Computed values

Au1 Cu1 Sn1 (space group F-43m, #216) | PET-OMAD-S (machine-learned potential) | bulk elastic modulus 100 GPa
Cl4 Pb1 Sr1 (space group P4/mmm, #123) | LDA | bulk elastic modulus 47 GPa
Ni1 Ru2 W1 (space group P4/mmm, #123) | PBEsol | bulk elastic modulus 318 GPa
S4 Ti1 V1 (space group P2/m, #10) | r²SCAN+D3(BJ) | bulk elastic modulus 43 GPa
CsBaSrO6I (space group R3) | SevenNet-0 (machine-learned potential) | bulk elastic modulus 50 GPa
Bi1 In1 (space group P4/nmm, #129) | PBEsol (remark: doubtful: it relaxed to a cell whose proportions differ from the given one's by over 8%) | bulk elastic modulus 41 GPa
Hf2 Ru1 Ta1 (space group P4/mmm, #123) | SevenNet-l3i5 (machine-learned potential) | bulk elastic modulus 145 GPa
Cu2HfTe3 (space group P21/m) | PBEsol | bulk elastic modulus 38 GPa
Sr2ScNbO6 (space group Fm-3m) | vdW-DF2 | bulk elastic modulus 144 GPa
Sr2As2O2Te3 (space group C2/m) | SevenNet-l3i5 (machine-learned potential) | bulk elastic modulus 23 GPa
B2 Co1 Re1 (space group Amm2, #38) | MACE-MPA-0 (machine-learned potential) | bulk elastic modulus 341 GPa
Ta3W5 (space group Im-3m) | LDA | bulk elastic modulus 291 GPa
TiTaWMo (space group Pmmm) | PBEsol | bulk elastic modulus 223 GPa
Mo3 N8 W1 (space group P-6m2, #187) | HSE06 | bulk elastic modulus 380 GPa
Bi2 P2 Ti1 Zr3 (space group P3m1, #156) | PBEsol | bulk elastic modulus 116 GPa
Au3 Se1 Ta1 Te3 (space group R3m, #160) | PBEsol | bulk elastic modulus 32 GPa